- Heusler Co2MnSn, Zn(Mn), 1 out of 8: SevenNet-l3i5 (machine-learned potential) substitution energy 0.62 eV
- CsGaBr4 [Pnma], (100) surface, 12.2 Å film: PBEsol+SOC theoretical bandgap 3.32 eV